Calculated properties

gaseous PMe2F / PBE0-D3(BJ) / d(P-C), centre to ligand: 1.826 Å / d(P-F), centre to ligand: 1.620 Å / intrinsic atomic orbital charge on the central P: 0.91 e / Q_Bader of the central P: 1.86 e
AlN(0001) with 75% of the surface Al atoms terminated by OH and 25% by H2O, etch step *Al + *OH + HF(g) → *Al-F + H2O(g) (HF turning OH into H2O), 1.00 nm² cell / ωB97M-V//r2SCAN+rVV10 (remark: not checked against measurements; other bonds change too; the polar slab has an unscreened field; the surface is metastable, as it has a lower form) / adsorption energy before reaction (negative if bound): -0.72 eV
the reaction MoF5* + AlH3F* → MoHF5* + AlH2F* on Mo(110) / harmonic transition-state theory on rev-vdW-DF2 (remark: this method missed its lab check on barriers; only an estimate, as no saddle converged; a reactant or product has no intact minimum) / log10 k_b (s⁻¹ per site, unit coverages) at 300 °C: 2.3
gaseous Mo(NtBu), name: (tert-butylimido)molybdenum / binary-encounter-Bethe (BEB) theory on Hartree-Fock orbitals with an ωB97M-V threshold (remark: not checked against measurements; Hartree-Fock's electronic state may differ from DFT's; a ground state's spin is unsure) / total electron impact ionisation cross-section at 50 eV: 16.5 Å² / total electron impact ionisation cross-section at 70 eV: 17.2 Å² / total electron impact ionisation cross-section at 100 eV: 16.6 Å² / total electron impact ionisation cross-section at 200 eV: 13.1 Å² / total electron impact ionisation cross-section at 500 eV: 7.71 Å² / total electron impact ionisation cross-section at 1000 eV: 4.68 Å²
Ge-for-P substitution in suspended monolayer black phosphorus / rev-vdW-DF2 / most stable charge state for E_F at midgap: 0.00 e
BCl3⁺ + NH3 dissociation channel of isolated BCl3(NH3)⁺ / ωB97M-V//ωB97X-D3(BJ) (remark: not checked against measurements) / dissociation energy D_0: 2.38 eV
fcc Rh(322) with a flat, clean surface, primitive surface cell / r²SCAN / top interlayer relaxation Δd_12 (negative = contraction): -9.9 %
gas-phase reaction SiH(NMe2)3 + HF → SiF(NMe2)3 + H2 / transition-state theory on ωB97M-V//PBE0-D3(BJ) (remark: not checked against measurements; the barrier from the reactants' complex may be much higher) / common logarithm of the pseudo-unimolecular rate constant in s⁻¹ at 200 °C with the co-reactant at 100 Pa: -9.2 / common logarithm of the pseudo-unimolecular rate constant in s⁻¹ at 300 °C with the co-reactant at 100 Pa: -7.1 / common logarithm of the pseudo-unimolecular rate constant in s⁻¹ at 400 °C with the co-reactant at 100 Pa: -5.6
titanium-doped rocksalt GaN, dopant site fraction 12.5%, compensating cation-vacancy site fraction 4.17%, stress-free, one quasi-random Ga40Ti6N48 cell / r²SCAN (remark: the same calculation in HSE06 missed its lab check) / calculated energy band gap (counting any defect levels): 1.74 eV
solid Al(C8H13O3)3 (C8H13O3 has SMILES CC([O-])=CC(=O)OC(C)(C)C), molecular crystal, space group P21/c, 4 formula units per primitive cell / PBE0-D4//rev-vdW-DF2 (remark: the same calculation in rev-vdW-DF2 missed its lab check on differences between like compounds; the volume may be wrong, to judge by measurements) / static energy of sublimation ΔE_sub, phonons and molecular vibrations excluded: 132.7 kJ mol⁻¹ / latent heat of sublimation at 298 K, estimated by subtracting 2RT from the static energy: 127.7 kJ mol⁻¹ / D4 London dispersion contribution to the sublimation energy (no vibrations): 168.4 kJ mol⁻¹
freestanding Hf0.5Zr0.5O2 membrane with (011) faces and 5 cation layers, derived from the polar oIII polymorph (Pca2_1), polar axis c, Hf and Zr in alternate planes, bare / r2SCAN+rVV10 (remark: not checked against measurements; it may have no barrier to the lower form; only metastable; the k-mesh can miss a band edge) / ionization potential (IP) on the positive-polarization side: 4.86 eV / ionisation energy at the polarisation's negative face: 6.29 eV / EA of the positively polarized surface: 1.76 eV / electron affinity of the negative polar surface: 3.18 eV / calculated energy band gap (counting any surface states): 3.11 eV
theta-alumina (C2/m), Mg(Al) center, in its lowest form at each charge / DD-r2SCAN (remark: the supercell may bias an open shell's anisotropy; not checked against measurements) / rate of change of formation energy with (001) in-plane biaxial tensile strain at charge 0: -133 meV/% / formation energy change per unit tensile strain under [100] uniaxial stress, defect charge 0: -29 meV/%
OH-terminated amorphous TiO2 (4.1 OH nm⁻²), tricarbonyl(trimethylenemethane)ruthenium adsorbed on a full inhibitor layer of (dimethylamino)trimethylsilane (bound by SiMe3(NMe2) + H* → SiC3H9* + C2H7N; 3.4 per nm²), less one molecule per cell,, 1.46 nm² cell / r2SCAN+rVV10 (remark: not checked against measurements; one patch of a glass that a learned potential made) / energy of molecular adsorption, with negative values meaning bound: -0.61 eV
gaseous SnEtCl3, name: trichloro(ethyl)tin / ωB97M-V//ωB97X-D3(BJ) (remark: not checked against measurements) / IE_v: 10.75 eV / IP_ad: 9.85 eV / E(neutral) − E(anion) with both at the neutral equilibrium geometry: 0.21 eV / EA_ad: 1.75 eV / vertical detachment energy of the anion: 3.16 eV
the reaction CH3C(CH2)NH2* → CH2C(CH2)NH2* + H* on Mo/N-terminated β-Mo2N(001) / r2SCAN+rVV10//rev-vdW-DF2 (remark: the same calculation in rev-vdW-DF2 missed its lab check) / forward activation barrier from the adsorbed reactant: 0.54 eV / TS energy vs. gas-phase reactant: -1.86 eV
monolayer SnS2 on a polar monolayer of α-In2Se3-type Ga2S3, 1×1 on 1×1 cells, the polar layer strained to fit, the polar layer's dipole towards SnS2, which lies on its fourfold side / optB86b-vdW (remark: not checked against measurements) / VBM relative to the vacuum level above: -5.734 eV / CBM vs. vacuum (top surface): -5.379 eV
B-doped 4H-SiC (P6₃mc, 1.56% of Si sites substituted, 7.6×10²⁰ cm⁻³), periodic array of neutral dopants, site beside 4 C (hexagonal), at the undoped r2SCAN lattice, site symmetry 3m, no spin-orbit coupling / r²SCAN (remark: not checked against measurements; another form is close in energy, and other methods may prefer it) / valence band maximum relative to the Fermi level: 0.128 eV / ε_c − ε_F: 2.698 eV
amorphous InGaZnO4, O atom (bonded to 1 In, 2 Ga and 1 Zn; 3.62 Å from the defect) at interstitial H (charge +1; as a hydroxyl; nearest metals Ga at 2.3 Å, Zn at 2.6 Å, In at 2.8 Å, In at 2.9 Å and In at 3.0 Å) / HSE06 on r2SCAN geometries (remark: such values missed their lab check; a learned potential made the glass; includes a lasting rearrangement of the glass; the sign means little, as η is near 1) / ¹⁷O C_Q: 2.70 MHz
clean Si(001)-2x1, reaction SiHCl3(g) → SiCl3* + H* (dissociative adsorption) at neighbouring atoms of two dimers in one row (bare Si and bare Si), 2.36 nm² cell / r2SCAN+rVV10 (remark: the path was followed in a higher electronic state) / Si-Si bond length of the newly formed bond in the product: 2.32 Å / H-Si internuclear distance across the new bond in the optimized product structure: 1.49 Å
N2_i molecule in a-In-Ga-Zn-O at an In:Ga:Zn atomic ratio of 1:2:1, at a site beside a void where it rests at charge 0 as an N2 molecule, with N bonded to Zn at 2.36 Å, and N bonded to no metal, Fermi level at the conduction band minimum, against N2 gas / r²SCAN (remark: a learned potential made the glass; not checked against measurements; without dispersion; one site in one model; includes a lasting rearrangement of the glass) / E_f (q = 0): 1.05 eV
gas-phase reaction cod → cyclo[CH2CHCHCH2CHCHCHCH] + H2, cod: 1,5-cyclooctadiene / transition-state theory on ωB97M-V//PBE0-D3(BJ) with Lindemann falloff (remark: this method missed its lab check on main-group rates) / log10 of the pressure-dependent rate constant in s⁻¹ at 300 °C and 100 Pa of N2: -13.2
gas-phase ion-pair formation e⁻ + Ir(acac)(C2H4) → Ir(acac)⁻ + C2H4⁺ + e⁻, acac: acetylacetonato / PBE0-D3(BJ)//ωB97X-D3(BJ) (remark: not checked against measurements; a ground state's spin is unsure) / E_th (thermochemical, 0 K): 12.14 eV
gallium arsenide (GaAs), As(i) center, charge 0, spin 1/2, about Cs symmetry, nucleus: As with 4 Ga at 2.42 to 2.46 Å, 4.03 Å from the atom with the most spin, mean of 2 alike / HSE06 (remark: the isotropic part lacks core polarization; in a test radical the isotropic part was over 25% off the all-electron value) / arsenic-75 hyperfine tensor eigenvalue with the smallest absolute value: 28.9 MHz / ⁷⁵As A-tensor principal value (second largest in magnitude): 29.0 MHz / ⁷⁵As principal hyperfine coupling constant of largest magnitude: 39.7 MHz
Fe (Im-3m), ferromagnetic / RPBE / net spin moment: 2.27 Bohr magnetons per atom [experiment: saturation moment per atom 2.21 μB (0 K)]
Cu (fcc) sigma-3 (111)[1-10] symmetric tilt grain boundary containing F, most stable interstitial site, one solute atom per 0.66 nm² / r²SCAN (remark: this method missed its lab check) / ΔE_seg (bulk Cu substitutional reference, negative = exothermic segregation): 0.82 eV
nucleophilic cleavage by F⁻ of the Si–N bond in the Si(NHSiH3)3-NH2 cluster model of Si3N4 in aqueous media, 3 further explicit waters, etchant at 1 mol/L, associative path / LC-ωPBE-D3(BJ)/SMD//B3LYP-D4 (remark: this method missed its lab check; ωB97M-V's Si-N barriers are far below those from measured etch rates) / Gibbs free energy barrier at 25 °C (largest rise from the reactants or any preceding minimum): 72.8 kJ mol⁻¹ / log10 of the Eyring rate constant per bond (s⁻¹) at 25 °C and 1 M etchant: 0.0
nucleophilic cleavage by F⁻ of the Si–N bond in the Si(NH2)F2-N(SiH3)2 cluster model of Si3N4 in aqueous media, 3 further explicit waters, etchant at 1 mol/L, associative path / ωB97M-V/SMD//B3LYP-D4 (remark: this method missed its lab check; probably overstates the barrier, as another protonated group would leave first; ωB97M-V's Si-N barriers are far below those from measured etch rates) / gas-phase electronic component of the free-energy barrier at 25 °C: 63.9 kJ mol⁻¹ / solvation contribution to the Gibbs free energy of activation (implicit solvent, 25 °C): 12.8 kJ mol⁻¹ / ZPE contribution to ΔG‡ at 25 °C: -10.0 kJ mol⁻¹ / thermal correction to ΔH‡ at 25 °C (ZPE not included): -4.1 kJ mol⁻¹ / entropic contribution (−TΔS‡) to the Gibbs free energy of activation at 25 °C: 9.1 kJ mol⁻¹
monoclinic hafnium oxide (P21/c), (H(i)–N(i)) defect complex, net spin 0 μB at charge +2 and 1 μB at charge +1, in a metastable form at charge +1 / r²SCAN (remark: a lower electronic state was found; one charge is never the lowest (negative U); one vibration describes it poorly; such values missed their lab check) / electron–phonon coupling strength (Huang–Rhys factor) in charge state +2, from the geometry of charge state +1: 27 / effective mode energy in charge state +2, one-dimensional +2/+1 configuration coordinate: 71 meV / effective mode energy in charge state +1, one-dimensional +2/+1 configuration coordinate: 65 meV
gaseous Bi(NMe2)⁻, doublet, anion of: (dimethylamido)bismuth / ωB97X-D3(BJ) / Hirshfeld charge on Bi: -0.54 e / Hirshfeld partial charge of the N(CH3)2 ligand: -0.46 e / Hirshfeld N_α − N_β for the Bi atom: 0.89 / Hirshfeld spin population of the NMe2 group: 0.12
hydroxylated m-ZrO2(-111) slab carrying 4.5 bridging OH per nm², HfCl4 adsorbed on a full inhibitor layer of aniline (bound by aniline + OH* → C6H6N* + H2O; 2.3 per nm²), less one molecule per cell,, 1.33 nm² cell / r2SCAN+rVV10 / shortest chlorine–zirconium distance, from the molecule to the surface: 2.72 Å / shortest hafnium–oxygen distance, from the molecule to the surface: 2.09 Å / height of the precursor Hf atom above the topmost heavy atom of the undisturbed layer: -1.5 Å / sum of the Bader net atomic charges over the adsorbed molecule: -0.17 e
bixbyite scandium oxide, (N(O)–V(O)) defect complex, charge -1 / r²SCAN (remark: such values missed their lab check, which had only other elements) / initial-state chemical shift of the scandium 2p binding energy for one atom 1.6 Å from the centre of the defect, referenced to the perfect lattice: -0.76 eV / initial-state chemical shift of the scandium 2p binding energy for one atom 1.7 Å from the centre of the defect, referenced to the perfect lattice: -1.06 eV / initial-state chemical shift of the scandium 2p binding energy for one atom 2.8 Å from the centre of the defect, referenced to the perfect lattice: -0.66 eV / Sc 2p binding energy shift from the defect-free crystal in the initial-state approximation, for one atom 3.0 Å from the defect centre (lower value of 2 site types at this distance): -0.68 eV / initial-state ΔE_B(Sc 2p) w.r.t. perfect crystal (one atom at r = 3.0 Å from defect center, higher-valued of 2 site types at this r): -0.59 eV / initial-state chemical shift of the scandium 2p binding energy for one atom 3.2 Å from the centre of the defect, referenced to the perfect lattice: -0.42 eV
β-Si3N4(0001) functionalized with NH2 at 6.0/nm² and NH at 6.0/nm², band of the Si-N stretch of NH2 bonded to Si (mixed with the motion of the slab's own bonds; 2 modes per cell) at the reacting site after the step N-H* + MoCl5 → N-MoCl4* + HCl, 1.5 nm² cell / PBEsol (remark: such values missed their lab check in r2SCAN+rVV10; the product may have lower forms) / intensity-weighted centroid of the harmonic frequencies: 855 cm-1